First-principles data

When orthorhombic BaCdPtSn<sub>2</sub> [Imm2] is calculated with r2SCAN+SOC (remark: doubtful: it includes the strain energy of another functional's geometry), the ΔH<sub>f</sub> is -0.6 eV/atom.
When Ca2CdWO6 [R3] is calculated with r²SCAN, the ΔH<sub>f</sub> is -2.6 eV/atom.
When cubic CSc<sub>3</sub>Si [Pm-3m] is calculated with r2SCAN+rVV10, the ΔH<sub>f</sub> is -0.8 eV/atom.
When triclinic AgBi<sub>3</sub>Se<sub>6</sub> [P-1] is calculated with PBEsol+D3(BJ) (remark: doubtful: it relaxed to a cell whose proportions differ from the given one's by over 8%), the ΔH<sub>f</sub> is -0.2 eV/atom.